crystal, method, n-type barrier height [eV], expt.
Ni(001) bonded to HfO2(−111) (baddeleyite structure), r²SCAN+rVV10 with HSE06 band edges, 2.06, "Ni on HfO2: Schottky barrier for electrons = 3.4 eV (ALD film on (100) Si, internal photoemission)"